First-principles data

1. monoclinic Zn3In2Si3N8 [Pm, no. 6], under uniaxial strain of -1% in the [100] direction: LDA (remark: doubtful) harmonic average of the effective mass of holes over crystal directions 0.820 mₑ
2. trigonal Cs4PtPdC4 [P-3m1, no. 164]: PBEsol (remark: doubtful) harmonic average of the effective mass of holes over crystal directions 0.464 mₑ
3. monoclinic SrAg4CdO4 [C2, no. 5]: PBE harmonic average of the effective mass of holes over crystal directions 1.468 mₑ
4. Mo2SeS3, sheet, +1.6% uniaxial strain along a shortest lattice vector: GFN1-xTB (tight binding) harmonic average of the effective mass of holes over crystal directions 1.288 mₑ, elastic strain energy 1.880 meV/atom, in-plane uniaxial stress (+ tensile, − compressive) 1.175 N/m
5. orthorhombic GdScO3 [Pnma, no. 62]: PBE harmonic average of the effective mass of holes over crystal directions 1.054 mₑ, largest atomic spin magnetic moment 6.776 μB
6. B8N7P [Fmm2]: vdW-DF-cx harmonic average of the effective mass of holes over crystal directions 0.861 mₑ
7. Ca3NP [Pm-3m]: PBEsol harmonic average of the effective mass of holes over crystal directions 0.229 mₑ, shear modulus (VRH average) 56.80 GPa, Young's modulus (Voigt–Reuss–Hill average) 133.3 GPa, stiffness matrix element C11 161.3 GPa, stiffness matrix element C12 21.38 GPa
8. orthorhombic GaAl5As6 [Pmm2, no. 25], under biaxial strain of -3% in the (001) plane: PBE+D4 harmonic average of the effective mass of holes over crystal directions 0.321 mₑ
9. In4AlP5 [Imm2]: PBE harmonic average of the effective mass of holes over crystal directions 0.168 mₑ
10. trigonal SrGaGeH [P3m1, no. 156]: PBEsol harmonic average of the effective mass of holes over crystal directions 0.214 mₑ, shear modulus (VRH average) 42.74 GPa, Young's modulus (Voigt–Reuss–Hill average) 100.9 GPa, stiffness matrix element C11 141.9 GPa, stiffness matrix element C12 33.04 GPa
11. rhombohedral RuFe3C4 [R3, no. 146], under biaxial strain of -2.25% in the (11-20) plane: GLLB-SC (remark: doubtful: the k-points may have missed a band edge, or a crossing of bands) harmonic average of the effective mass of holes over crystal directions 2.203 mₑ
12. trigonal Ga5AlN6 [P31m, no. 157], under uniaxial strain of +2% in the [11-20] direction: PBE harmonic average of the effective mass of holes over crystal directions 0.499 mₑ, elastic strain energy 3.973 meV/atom, stress along the uniaxial loading direction (positive for tension) 5.615 GPa
13. monoclinic In3GaAl2N6 [Cm, no. 8], under biaxial strain of -2.4% in the (001) plane: PBEsol harmonic average of the effective mass of holes over crystal directions 0.374 mₑ, elastic strain energy 13.38 meV/atom, average in-plane stress (σxx + σyy)/2 (tensile > 0) -6.959 GPa
14. NiAs-type MgTe, under biaxial strain of +2% in the (10-10) plane: r2SCAN harmonic average of the effective mass of holes over crystal directions 0.394 mₑ, elastic strain energy 5.976 meV/atom, average in-plane stress (σxx + σyy)/2 (tensile > 0) 1.764 GPa
15. tetragonal Ga2AlAs3 [P-4m2, no. 115], under biaxial strain of +3% in the (110) plane: PBE+D3(BJ) harmonic average of the effective mass of holes over crystal directions 0.079 mₑ
16. monoclinic Ca4GeN4 [P21/c, no. 14], under biaxial strain of +3% in the (010) plane: PBEsol (remark: doubtful) harmonic average of the effective mass of holes over crystal directions 1.022 mₑ
17. tetragonal ordered In0.875Al0.125P [P-42m, no. 111]: PBE+D3(BJ) harmonic average of the effective mass of holes over crystal directions 0.177 mₑ
18. trigonal ordered Mg0.5Zn0.5Se [P3m1, no. 156], under uniaxial strain of +1.5% in the [11-20] direction: PBE harmonic average of the effective mass of holes over crystal directions 0.346 mₑ, elastic strain energy 0.912 meV/atom, stress along the uniaxial loading direction (positive for tension) 0.800 GPa
19. trigonal ordered Ga0.5Al0.5N [P3m1, no. 156]: GLLB-SC harmonic average of the effective mass of holes over crystal directions 0.776 mₑ
20. monoclinic ordered Mg0.25Cd0.5Hg0.25Te [Cm, no. 8], under uniaxial strain of +2.4% in the [001] direction: WC harmonic average of the effective mass of holes over crystal directions 0.181 mₑ, elastic strain energy 2.109 meV/atom, stress along the uniaxial loading direction (positive for tension) 0.822 GPa
21. hexagonal ZrS2 [P63mc, no. 186]: optB86b-vdW harmonic average of the effective mass of holes over crystal directions 0.863 mₑ
22. cubic BaTiO3 [Pm-3m], +1% biaxial strain in the (001) plane: PBEsol harmonic average of the effective mass of holes over crystal directions 1.134 mₑ
23. monoclinic Rb4Pd3Ni3S8 [C2, no. 5], under biaxial strain of +1% in the (001) plane: r²SCAN+rVV10 harmonic average of the effective mass of holes over crystal directions 2.493 mₑ, elastic strain energy 0.661 meV/atom, average in-plane stress (σxx + σyy)/2 (tensile > 0) 0.458 GPa
24. tetragonal PbTi2SnO6 [P4/mmm, no. 123]: WC harmonic average of the effective mass of holes over crystal directions 0.386 mₑ